{"formula": "one Mo atom adsorbed on two Ti monolayers grown pseudomorphically on Ta(110)", "xc": "PBEsol", "remark": "the program warned about an electronic state; the added element's arrangement is assumed", "adatom–Ti bond length (shortest) at the lowest-barrier diffusion transition state [Å]": 2.22, "elevation above the unadsorbed surface's outermost atom at the activated state of the easiest hop [Å]": 1.56, "Hirshfeld spin moment (absolute value) of the diffusing adatom at the top of the lowest hopping barrier [μB]": 0.01}
{"formula": "a single Nb adatom on Ti(0001)", "xc": "PBEsol", "remark": "the program warned about an electronic state; functionals disagree on its spin", "nearest Ti neighbor distance at the minimum-energy binding site [Å]": 2.27, "adatom height at the lowest-energy site, relative to the outermost atom of the clean surface [Å]": 1.71, "adatom local spin magnetic moment, magnitude, by Hirshfeld analysis at the energetically most favorable site [μB]": 0.68}